First-principles data

crystal; symmetry; case; functional; result
Ca2PbBiO6; R3; -1.5% biaxial strain in the (10-10) plane; r²SCAN; "unit-cell parameter c 14.81 angstrom; mass per unit volume 6.812 g/cm^3; mean nearest-neighbour (NN) spacing 2.193 angstrom; shortest bond length from Pb to its first coordination sphere 2.153 angstrom; longest Pb–neighbour distance in the first coordination sphere 2.276 angstrom; lattice strain perpendicular to the (10-10) planes 1.402 %"
SnGe2SeTe2; Cm; +1.5% uniaxial strain along [010]; r²SCAN; mean atomic volume 28.5 Å³ per atom
CdSnS2; Amm2; -; HSE06; calculated bandgap 0.00 eV
Cr4AgCdSe8; F-43m; -; r²SCAN; "mass per unit volume 5.673 g/cm^3; mean nearest-neighbour (NN) spacing 2.548 angstrom; lattice parameter a 10.75 angstrom; average distance from the Cd site to its 4 nearest neighbors 2.599 angstrom"